With r²SCAN+D3(BJ), we obtain for a 2D form of PtVSSe$_3$ in #8 (2 ML) a magnetic moment per atom of 0.17 μB/atom.
With r2SCAN, we obtain for the (110) surface of Cr$_2$FeSe$_4$ in #12 (13.6-Å-thick slab) a magnetic moment per atom of 1.22 μB/atom.
Calculations on ZnVSrF$_6$ in #149 with r²SCAN+rVV10 yield a magnetic moment per atom of 0.33 μB/atom.
With PBEsol, we obtain for Ni$_2$H in #164 a magnetic moment per atom of 0.09 μB/atom.
With HSE06, we obtain for MnFe3Ni6 in P21/m a magnetic moment per atom of 1.78 μB/atom.
With r2SCAN, we obtain for the (0001) surface of FeCr$_3$ in #166 (6.4-Å-thick slab) (remark: doubtful) a magnetic moment per atom of 0.81 μB/atom.
With PBEsol, we obtain for the (110) surface of CrPdO$_4$ in #109 (6.7-Å-thick slab) a magnetic moment per atom of 0.11 μB/atom.
With r2SCAN, we obtain for the (0001) surface of MnBa$_3$N$_3$ in #176 (13.6-Å-thick slab) (remark: doubtful) a magnetic moment per atom of 0.17 μB/atom.
Calculations on MnBa$_2$N$_4$ in #69 with r2SCAN (remark: doubtful: two programs disagree under PBEsol) yield a magnetic moment per atom of 0.14 μB/atom.
With BEEF-vdW, we obtain for RuNi4Ag3 in P1 a magnetic moment per atom of 0.29 μB/atom.
Calculations on a (110) film of MnPt2Al (about 12 Å thick) with r2SCAN (remark: not the ground state) yield a magnetic moment per atom of 1.11 μB/atom.
Calculations on a thin film exposing the (0001) face of IrRu$_2$O$_6$ (roughly 8 Å in thickness, a {111} face of the cubic parent, outermost oxygen substituted with selenium) with rVV10 yield a magnetic moment per atom of 0.34 μB/atom.